Computed values

When the (100) surface of RuTaO4 [I41md] is calculated with r2SCAN, the surface energy is 1.19 J/m2.
When the (112) surface of TiPtSi [Pnma] is calculated with r2SCAN, the surface energy is 2.00 J/m2.
We ran r²SCAN+rVV10 on the (2-1-13) surface of GeI3 [R-3] and found that its surface energy is 0.13 J/m2.
We ran r²SCAN+rVV10 on the (001) surface of Mn3Ni5 [Cmmm] and found that its surface energy is 2.68 J/m2.
When the (110) surface of pyrite-type platinum dibismuthide [Pa-3] is calculated with r2SCAN, the surface energy is 0.70 J/m2.
When the (201) surface of Hf5Co [Cmcm] (spin-paired calculation) is calculated with r2SCAN, the surface energy is 1.96 J/m2.
We ran r2SCAN on the (041) surface of CsLaCdTe3 [Cmcm] and found that its surface energy is 0.27 J/m2.
We ran r2SCAN on the (113) surface of La3Th3Si4 [Amm2] and found that its surface energy is 1.10 J/m2.
When the (121) surface of Zr3S [P4_2/n] is calculated with r2SCAN, the surface energy is 1.53 J/m2.
When the (201) surface of olivine-type cadmium orthogermanate is calculated with r²SCAN+rVV10, the surface energy is 1.18 J/m2.
When the (103) surface of C4H4N2 [Pnnm] is calculated with r²SCAN+rVV10, the surface energy is 0.19 J/m2.
We ran r2SCAN on the (221) surface of Fe13Ge3 [Pm-3m] and found that its surface energy is 2.11 J/m2.